First-principles data

Compound, Space group, Case, Theory, Remark, Result
Lu2OSeF2, R-3m, +1% biaxial strain in the (11-20) plane, r2SCAN, -, average volume per atom 15 Å³ per atom
LaCuTe, P-6m2, -, r2SCAN, -, formation energy from the elements -0.9 eV/atom
Sr2ZrPbO6, P21/c, -, mBEEF, -, conduction-band effective mass 0.47 m₀
Pb2MnO3, "Immm, No. 71", -, rMS-RPBEl, not the ground state, N(E) within ~0.2 eV of EF 0.181 states/eV per atom; spin polarization ratio near the Fermi energy 13.10 %; largest atomic spin magnetic moment 3.371 μB